Computed values

At the HSE06 on r2SCAN geometries level, a Zn atom (bonded to 2 O; to 3 O without the defect; 1.44 Å from the defect) at an O vacancy (charge 0; the missing O was bonded to 4 Zn; nearest metals Zn at 1.4 Å, Zn at 1.4 Å, Zn at 1.7 Å, Zn at 3.1 Å and Zn at 3.4 Å) in amorphous Ga-Zn oxide (Ga:Zn = 1:2) (remark: such values missed their lab check; a learned potential made the glass) shows a nuclear quadrupole coupling constant C_Q of ⁶⁷Zn of 41.1 MHz. At the DFT (r2SCAN) level, a Zn atom (bonded to 4 O; 3.23 Å from the defect) at interstitial H (charge -1; as H on metal; nearest metals Zn at 1.6 Å, In at 2.0 Å, Zn at 2.4 Å, Zn at 2.6 Å and Zn at 3.2 Å) in amorphous multicomponent oxide with In, Ga and Zn cations in a mole ratio of 5:1:6 (remark: such values missed their lab check; a learned potential made the glass; usually not the lowest form at this charge; includes a lasting rearrangement of the glass) shows a nuclear quadrupole coupling constant C_Q of ⁶⁷Zn of 22.3 MHz and an electric field gradient asymmetry parameter of 0.59. At the HSE06 on r2SCAN geometries level, a Zn atom (bonded to 4 O at 1.89 to 2.07 Å) in a-InZnO (In:Zn = 1:2) (quenched, defect-free, sample ID 6) (remark: such values missed their lab check; a learned potential made the glass) shows a nuclear quadrupole coupling constant C_Q of ⁶⁷Zn of 28.1 MHz. According to HSE06 on r2SCAN geometries, a Zn atom (bonded to 4 O at 1.93 to 2.07 Å) in a-GaZnO (Ga:Zn = 1:1) (quenched, defect-free, sample ID 8) (remark: such values missed their lab check; a learned potential made the glass) has a nuclear quadrupole coupling constant C_Q of ⁶⁷Zn of 15.6 MHz. At the LAK on r2SCAN geometries level, a Zn atom (bonded to 4 O; 3.33 Å from the defect) at an O vacancy holding one H (charge -1; as H on metal; the missing O was bonded to 2 Ga and 1 Zn; nearest metals Ga at 1.4 Å, Ga at 1.6 Å, Zn at 1.7 Å, Zn at 3.2 Å and Zn at 3.3 Å) in a-GaZnO (Ga:Zn = 1:5) (remark: such values missed their lab check; a learned potential made the glass; it may ionize in a larger cell; metals trap two of the electrons, and in HSE06 such forms are almost never as stable as charge +1; the sign means little, as η is near 1) shows a nuclear quadrupole coupling constant C_Q of ⁶⁷Zn of 14.8 MHz. According to DFT (r2SCAN), a Zn atom (bonded to 4 O at 1.88 to 2.05 Å) in amorphous multicomponent oxide with In, Ga and Zn cations in a mole ratio of 3:1:1 (quenched, defect-free, sample ID 7) (remark: such values missed their lab check; a learned potential made the glass) has a nuclear quadrupole coupling constant C_Q of ⁶⁷Zn of 32.1 MHz and an electric field gradient asymmetry parameter of 0.65. According to DFT (r2SCAN), a Zn atom (bonded to 5 O; 3.74 Å from the defect) at interstitial H (charge -1; as H on metal; nearest metals Zn at 1.7 Å, In at 1.9 Å, Zn at 2.7 Å, Zn at 2.8 Å and Zn at 3.0 Å) in a-InZnO (In:Zn = 1:5) (remark: such values missed their lab check; a learned potential made the glass; usually not the lowest form at this charge; includes a lasting rearrangement of the glass; the sign means little, as η is near 1) has a nuclear quadrupole coupling constant C_Q of ⁶⁷Zn of -11.1 MHz and an electric field gradient asymmetry parameter of 0.92. According to DFT (r2SCAN), a Zn atom (bonded to 3 O and 1 H; to 4 O without the defect; 1.99 Å from the defect) at an O vacancy holding two H (charge +2; as one H on metal and a hydroxyl; the missing O was bonded to 1 In, 2 Ga and 1 Zn; nearest metals Ga at 1.7 Å, Zn at 2.0 Å, In at 2.2 Å, Ga at 2.9 Å and In at 3.8 Å) in amorphous multicomponent oxide with In, Ga and Zn cations in a mole ratio of 2:1:1 (remark: such values missed their lab check; a learned potential made the glass) has a nuclear quadrupole coupling constant C_Q of ⁶⁷Zn of 37.7 MHz and an electric field gradient asymmetry parameter of 0.36. According to LAK on r2SCAN geometries, a Zn atom (with a share of the trapped electrons; neighbours O at 1.95, 1.97 and 2.00 Å; nearest metal In at 2.64 Å; 5.17 Å from the defect) at interstitial H (charge -1; as a hydroxyl; nearest metals In at 2.6 Å, In at 2.6 Å, Ga at 2.7 Å, Ga at 2.8 Å and Ga at 3.0 Å) in amorphous In-Ga-Zn oxide (In:Ga:Zn = 1:2:1) (remark: such values missed their lab check; a learned potential made the glass; metals trap two of the electrons, and in HSE06 such forms are almost never as stable as charge +1; includes a lasting rearrangement of the glass) has a nuclear quadrupole coupling constant C_Q of ⁶⁷Zn of 14.2 MHz and an electric field gradient asymmetry parameter of 0.47. At the HSE06 on r2SCAN geometries level, a Zn atom (bonded to 4 O at 1.95 to 2.05 Å) in a-InZnO (In:Zn = 2:1) (quenched, defect-free, sample ID 5) (remark: such values missed their lab check; a learned potential made the glass) shows a nuclear quadrupole coupling constant C_Q of ⁶⁷Zn of 13.0 MHz. At the LAK on r2SCAN geometries level, a Zn atom (bonded to 4 O; 2.95 Å from the defect) at an O vacancy holding two H (charge +2; as one H on metal and a hydroxyl; the missing O was bonded to 3 In; nearest metals In at 1.9 Å, In at 2.3 Å, In at 2.7 Å, Zn at 3.3 Å and Zn at 3.4 Å) in amorphous In-Zn oxide (In:Zn = 1:1) (remark: such values missed their lab check; a learned potential made the glass; includes a lasting rearrangement of the glass) shows a nuclear quadrupole coupling constant C_Q of ⁶⁷Zn of 50.3 MHz. According to HSE06 on r2SCAN geometries, a Zn atom (bonded to 4 O; 3.04 Å from the defect) at interstitial H (charge -1; as H on metal; nearest metals In at 2.0 Å, In at 2.0 Å, Zn at 2.6 Å, Zn at 3.0 Å and Ga at 3.2 Å) in amorphous multicomponent oxide with In, Ga and Zn cations in a mole ratio of 5:1:3 (remark: such values missed their lab check; a learned potential made the glass; usually not the lowest form at this charge) has a nuclear quadrupole coupling constant C_Q of ⁶⁷Zn of -16.6 MHz.